Computed values

Calculations on WIn2O3 (space group #2) with DFT-r2SCAN yield a volume of 16.3 Å³/atom.